First-principles data

Formula & Space group & Theory & Largest magnetic moment from the spin density integrated over an atomic sphere [Bohr magnetons] \\
\hline
CoSe4Ti2 & C2/m, No. 12 & r²SCAN & 1.84 \\
Li3O4Pt & P2/c, No. 13 & r²SCAN & 0.27 \\